Computed values

rutile-based superlattice of TiO₂ and SnO₂ layered parallel to the (001) plane, repeating sequence of 3 then 3 cation planes, unstressed cell; LDA (remark: not checked against measurements); ΔE relative to 0.5 TiO₂ (rutile) + 0.5 SnO₂ (rutile) 87.2 meV per formula unit